Crystal & Space group & Method & Absorption of a small sphere in water (400 to 700 nm) [μm²/μm³] & Absorption of a small sphere in water (700 to 1350 nm) [μm²/μm³] \\
\hline
WOs3 intermetallic & P6_3/mmc, hexagonal & r²SCAN & 8.0 & 4.4 \\